Calculated properties

Within r2SCAN, trigonal TiVMo [#156] is found to have a saturation magnetization of 0.11 T and a spin polarization at the Fermi level of -10 %.
monoclinic Sr₈Ca₃ [#12] was studied in r2SCAN, where its saturation magnetization equals 0.037 T and its spin polarization at the Fermi level equals -23 %.
cubic TiTaVIr [#216] was studied in r2SCAN, where its saturation magnetization equals 0.18 T and its spin polarization at the Fermi level equals -83 %.
monoclinic CaLa₂RhO₆ [#14] was studied in r2SCAN, where its saturation magnetization equals 0.085 T.
hexagonal MnV₃Se₈ [#186] was studied in r2SCAN, where its saturation magnetization equals 0.28 T and its spin polarization at the Fermi level equals 67 %.
Within r2SCAN, monoclinic Ni₃Pt₄Ga₂ [#12] is found to have a saturation magnetization of 0.21 T and a spin polarization at the Fermi level of -31 %.
Within r²SCAN+U, triclinic Fe₂CrTi₃(PO₄)₆ [#1] is found to have a saturation magnetization of 0.11 T.
tetragonal Co₄Ni₁₅Pd [#123] was studied in r2SCAN, where its saturation magnetization equals 1.04 T and its spin polarization at the Fermi level equals -73 %.